First-principles data

Formula	Space group	System	Method	Remark	Result
SnGeSi2O8	#71	-	PBE	-	directionally averaged hole effective mass (harmonic mean) 1.357 m0
LuSbO4	#18	-	WC	-	directionally averaged hole effective mass (harmonic mean) 1.587 m0
iron pyrite (FeS2)	-	-	BLYP	doubtful	directionally averaged hole effective mass (harmonic mean) 1.987 m0
In4GaP5	Imm2	-3.6% uniaxial strain along [001]	LAK	-	directionally averaged hole effective mass (harmonic mean) 0.249 m0
NaH2N	#82	at 2 GPa	r2SCAN	doubtful	directionally averaged hole effective mass (harmonic mean) 4.829 m0
InAlO3	#12	-	PBEsol	doubtful	directionally averaged hole effective mass (harmonic mean) 4.325 m0
NaLiH2	P4/mmm	-2% biaxial strain in the (001) plane	PBE+D3(BJ)	-	directionally averaged hole effective mass (harmonic mean) 0.637 m0; energy difference ΔE with respect to the unstrained lattice 2.261 meV per atom; half-trace of the in-plane stress tensor (compression negative) -1.723 GPa
ZrSSe	-	2D slab, +1.5% biaxial strain in its plane	optB88-vdW	-	directionally averaged hole effective mass (harmonic mean) 0.217 m0; energy difference ΔE with respect to the unstrained lattice 4.939 meV per atom; avg. in-plane σ2D (tension > 0) 1.265 N/m
orthorhombic Ba2SiO4	-	-1.5% biaxial strain in the (010) plane	PBEsol	doubtful	directionally averaged hole effective mass (harmonic mean) 2.147 m0
CaPbTi2O6	#107	-	mBJ	-	directionally averaged hole effective mass (harmonic mean) 0.919 m0
ordered InSe0.75S0.25	#156	-	LDA	doubtful: the gap is so narrow that the bands may be inverted	directionally averaged hole effective mass (harmonic mean) 0.080 m0
anti-K2NiF4-type Ca4P2O	-	+2.25% biaxial strain in the (110) plane, other dimensions held	rev-vdW-DF2	-	directionally averaged hole effective mass (harmonic mean) 0.402 m0; energy difference ΔE with respect to the unstrained lattice 10.09 meV per atom; half-trace of the in-plane stress tensor (compression negative) 3.146 GPa
HfGe2TiO8	Pmm2	-	PBE+D3(BJ)	doubtful	directionally averaged hole effective mass (harmonic mean) 3.836 m0
Ga6PAs5	#8	-2.25% biaxial strain in the (001) plane	r2SCAN+D3(BJ)	-	directionally averaged hole effective mass (harmonic mean) 0.140 m0
SnZnS2	#187	-	LDA	-	directionally averaged hole effective mass (harmonic mean) 1.168 m0
Ba3HfSn2O9	#123	-	r2SCAN	-	directionally averaged hole effective mass (harmonic mean) 1.568 m0
ScBi2GaO6	#148	-	LDA	-	directionally averaged hole effective mass (harmonic mean) 1.557 m0
GeSi2O6	#5	+1.2% uniaxial strain along [001]	LDA	doubtful	directionally averaged hole effective mass (harmonic mean) 3.687 m0
Sc2NAs	#156	-	r2SCAN	-	directionally averaged hole effective mass (harmonic mean) 4.726 m0
ordered Mg0.75Zn0.25O	#44	+2% uniaxial strain along [100]	RPBE	-	directionally averaged hole effective mass (harmonic mean) 1.988 m0
anhydrite (CaSO4)	#63	+1.6% uniaxial strain along [100], other dimensions held	LDA	doubtful	directionally averaged hole effective mass (harmonic mean) 3.569 m0
MgZnSi2N4	#4	+1.5% biaxial strain in the (001) plane	PBEsol	-	directionally averaged hole effective mass (harmonic mean) 1.354 m0; energy difference ΔE with respect to the unstrained lattice 4.993 meV per atom; half-trace of the in-plane stress tensor (compression negative) 5.209 GPa
K2Bi4S7	#15	-	WC	doubtful	directionally averaged hole effective mass (harmonic mean) 1.812 m0
InGaO3	#148	-1.6% biaxial strain in the (0001) plane	PBE+D3(BJ)	-	directionally averaged hole effective mass (harmonic mean) 1.473 m0